VRh3 in Pm-3m, +2.4% uniaxial strain along [001]; LDA; density of states within about 0.2 eV of the Fermi energy 0.611 states/eV per atom; Fermi-surface average of v_F 4.810 10⁵ m/s; ΔE vs. the undeformed cell 8.163 meV per atom; σ (uniaxial, tension positive) 8.431 GPa
trigonal AuInSn2 in No. 164; PET-OMat-S (machine-learned potential); incompressibility 29 GPa
SnSeTe, sheet; GGA-PBEsol (remark: doubtful); vacuum work function 5.33 eV
In2PAs in P3m1; GFN1-xTB (tight binding); atomic volume 27.2 A^3/atom
hexagonal TiMoGe in No. 189; GGA-PBEsol; ρ 7.786 g/cm3; mean nearest-neighbour distance 2.577 Å; unit-cell edge length a 6.988 Å; lattice constant c 3.275 Å; average distance from the Mo site to its 12 nearest neighbors 2.838 Å
wurtzite ZnSe in No. 186, under biaxial strain of -0.75% in the (0001) plane; GGA-PBEsol; lowest q = 0 optical phonon frequency ν_opt (minus sign if imaginary) 48.59 1/cm
rhombohedral Sc5Ga2N7 in No. 166, under biaxial strain of +0.5% in the (0001) plane; GGA-PBE; atomic volume 11.1 A^3/atom
zinc-blende SnGe; r²SCAN; ΔH_f 0.03 eV atom⁻¹
monoclinic Ti2IrNiSi2 in No. 11, uniaxially strained by -0.75% along [001]; GGA-PBE; atomic volume 13.9 A^3/atom
hexagonal CaCdGeP2 in No. 186; r²SCAN; elastic stiffness constant C33 91.17 GPa; elastic stiffness constant C44 24.79 GPa; Poisson's ratio (Voigt–Reuss–Hill average) 0.275; longitudinal wave speed c_L in a polycrystal 4.824 km/s; speed of sound (shear waves, polycrystal) 2.689 km/s; θ_D from elastic constants 312.0 K
monoclinic VPtTe4 in No. 10, under biaxial strain of +3% in the (100) plane; PBE+D3(BJ); unit-cell edge length a 5.428 Å; b lattice parameter 3.949 Å; lattice constant c 7.042 Å; ρ 8.321 g/cm3; mean nearest-neighbour distance 2.712 Å; shortest Te–X distance (X in the first shell) 2.691 Å
YSeH in P-6m2, -2.4% uniaxial strain along [11-20]; GGA-PBEsol; computed minimum direct band gap 1.649 eV